DFT (r2SCAN) gives a Ga atom (bonded to 4 O; 3.46 Å from the defect) at interstitial H (charge -1; as H on metal; nearest metals Ga at 1.5 Å, In at 2.3 Å, Ga at 2.3 Å, Ga at 3.5 Å and Ga at 3.5 Å) in amorphous In-Ga oxide (In:Ga = 1:5) (remark: not checked against measurements; a learned potential made the glass; usually not the lowest form at this charge; includes a lasting rearrangement of the glass; without the cell's charged background, about 0.2 eV higher per unit of positive charge; with the core hole its sign may differ) a Ga 1s XPS binding energy shift (initial-state approximation) referenced to the mean of all Ga sites in the defect-free film of -0.32 eV and an initial-state ΔBE(Ga 1s) vs. the same atom without the defect of -0.18 eV. optB88-vdW//rev-vdW-DF2 gives H2* dissociation to 2 H* on Ru(10-15) + 1.8 dmbd/nm² (1.69 nm² cell, dmbd: 2,3-dimethylbutadiene) (remark: the same calculation in rev-vdW-DF2 missed its lab check on clean surfaces' barriers; no saddle was found on the path; the clean surface's cell may differ in width) an E_max(covered) − E_max(clean) along the proposed path, each referenced to the gas of -0.05 eV. hybrid DFT (HSE06) gives an oxygen vacancy close to the interface between amorphous SiO2 and (010) β-Ga2O3 (interface 1, depth 3.1 Å into a-SiO2, 2 silicon neighbors) (remark: one site in one model) a net spin polarization N↑ − N↓ in charge state +1 of 1 Bohr magnetons, a smallest Si-Si interatomic distance across the vacant site (charge state +1) of 2.76 Å and a largest atomic Hirshfeld spin population, on Si, charge state +1 of 0.34 Bohr magnetons. RPBE + harmonic transition-state theory on rescaled r²SCAN geometries and vibrations gives O migration by the interstitial mechanism in Ti3SiC2 (space group P63/mmc) (at rest O takes a site of C and pushes that atom out, in the fastest direction, within the (001) plane) (remark: not checked against measurements; the lowest interstitial has a host atom off its site, which may take a high barrier to reach; most of the impurity would be trapped at vacancies, so a measured diffusivity would be lower; reaching this path from the most stable site may cost more) a log10 diffusivity (m²/s, T = 100 °C) of -21.1, a log10 diffusivity (m²/s, T = 400 °C) of -14.6, a log10 diffusivity (m²/s, T = 800 °C) of -11.6, an activation energy for diffusion from the Arrhenius slope at 400 °C of 1.07 eV and a log10 D0 (D0 in m²/s, T = 400 °C) of -6.6. HSE06 ΔSCF on r²SCAN geometries predicts that the (V_Y–Si_Y) defect complex in cubic yttria (space group Ia-3) (charge -2, on the Y site with 6 O at 2.25 to 2.33 Å, atom: O with 3 Y at 2.13 to 2.22 Å, 2.6 Å from the defect) (remark: such values missed their lab check) has an O 1s XPS chemical shift relative to the defect-free host of -1.31 eV. transition-state theory on PBEsol with r²SCAN+rVV10's prefactor predicts that a single Bi adatom on clean InP(110) (remark: the same calculation in r2SCAN+rVV10 missed its lab check on barriers) has a hopping rate per path in the second easiest direction at 25 °C of 0.00012 s⁻¹, a hopping rate per path in the second easiest direction at 100 °C of 0.22 s⁻¹, a hopping rate per path in the second easiest direction at 250 °C of 1200 s⁻¹ and a hopping rate per path in the second easiest direction at 400 °C of 140000 s⁻¹. r²SCAN-D4/SMD//B3LYP-D4 predicts that the aqueous cleavage of the Ge-Si bond of GeH2(SiH3)-SiH3 (a cluster model of SiGe) by water (6 further explicit waters, in pure water, direct path with no adduct) (remark: this method missed its lab check; rough, as its top isn't a saddle; ωB97M-V's barriers for Ge and SiGe are far above those from measured etch rates) has an overall free-energy barrier ΔG‡ (25 °C, largest climb from the reactants or any earlier minimum) of 186.1 kJ/mol and a per-bond log10 TST rate (rate in s⁻¹) in water alone at T = 25 °C of -19.8. ωB97M-V/SMD//B3LYP-D4 gives the sixth transition state in the aqueous cleavage of the Si-N bond of Si(NH2)F2-N(SiH3)2 (a cluster model of silicon nitride) by H2PO4⁻ (3 further explicit waters, etchant at 1 mol/L, associative path; at this point: Si-N breaks) a WBI of the Si–N bond to the leaving group of 0.13, an IAO partial charge of the central Si of 1.92 e and a partial charge on the leaving nitrogen from intrinsic atomic orbital analysis of -1.17 e. ωB97M-V/SMD//B3LYP-D4 with no outer waters predicts that the aqueous conversion of [Ti(H2PO4)(OH)(H2O)4]⁺ (octahedral, doublet, ligand bound by 1 phosphoryl O, protonated at phosphoryl O ×2) to [Ti(H2PO4)(OH)(H2O)3]⁺ (square pyramidal, doublet, ligand bound by 1 phosphoryl O, protonated at phosphoryl O ×2) (balanced by liquid water; ligand, in any protonation state: phosphate) (remark: not checked against measurements) has a ΔG°(25 °C) of 18.5 kJ/mol. HSE06 on r²SCAN geometries gives an O atom (bonded to 2 In, 1 Ga and 1 Zn; 3.61 Å from the defect) at an O vacancy with one H 4.2 Å away (charge -1; as H on metal; the missing O was bonded to 2 In and 2 Ga; the metals nearest to the vacant site are In at 1.6 Å, Zn at 1.8 Å, Ga at 1.9 Å, Ga at 3.1 Å and Ga at 3.6 Å) in amorphous In-Ga-Zn oxide (In:Ga:Zn = 2:3:1) (remark: such values missed their lab check; a learned potential made the glass; it may ionize in a larger cell; metals trap two of the electrons, and in HSE06 such forms are almost never as stable as charge +1) a C_Q(¹⁷O) of -3.35 MHz. DFT (r2SCAN) predicts that Bi dopant at the fcc-Cu Σ7(111) twist GB (area per solute atom of 1.16 nm²) (remark: only its sign was checked against measurements) has a Rice-Wang ΔW_sep per solute, most favorable free-surface site on either side of the fracture (< 0 embrittling) of -2.25 eV and a change in work of separation per area, solute in the most favourable surface site on either side of the fracture of -0.31 J/m². rev-vdW-DF2 gives the conversion of surface-bound HCHO to surface-bound HCO and one H adatom on Rh(111) with acac preadsorbed at an areal density of 1.9 nm⁻² (1.57 nm² cell, acac: acetylacetonate) (remark: not checked against measurements) a surface reaction energy ΔE, each adsorbate in its own cell of -0.37 eV. RPBE gives W diffusion along the Σ3 (110) twist grain boundary in bcc Mo (remark: the same calculation in r2SCAN missed its lab check) a vacancy-mediated migration barrier of substitutional W on Mo sites along [1-12], as an W–vacancy pair of 1.22 eV and a vacancy-mediated migration barrier of substitutional W on Mo sites along [1-1-1], as an W–vacancy pair of 1.06 eV. DFT (r2SCAN) predicts that the (H_i–C_As) defect complex in AlAs (aluminum arsenide) (charge -2, C2v symmetry, atom: the defect's H, with 2 Al as neighbours) has a largest principal self-force constant with all other atoms frozen of 6.07 eV/Å², an on-site force constant along the intermediate principal axis (all other atoms fixed) of 5.50 eV/Å², an on-site IFC (softest axis, other atoms fixed) of 2.33 eV/Å² and a harmonic ZPE(H) − ZPE(D) of 59 meV. HSE06+D3(BJ)//r²SCAN+rVV10 gives Bi_4 on clean β-Si3N4(0001) (unreacted adsorbed state) (remark: the same calculation in r2SCAN+rVV10 missed its lab check; the surface is metastable, as it has a lower form) an energy difference between heaped or upright and flat-lying structures (former minus latter) of -0.63 eV. binary-encounter-Bethe (BEB) theory on G0W0 levels//ωB97X-D3(BJ) predicts that gaseous InMe(SiH3) (name: methyl(silyl)indium) (remark: not checked against measurements) has a total ionization cross section at an incident electron energy of 8 eV of 0.235 Å², a total ionization cross section at an incident electron energy of 10 eV of 0.833 Å², a total ionization cross section at an incident electron energy of 12 eV of 1.57 Å², a total ionization cross section at an incident electron energy of 15 eV of 3.46 Å², a total ionization cross section at an incident electron energy of 20 eV of 6.53 Å² and a total ionization cross section at an incident electron energy of 30 eV of 10.4 Å².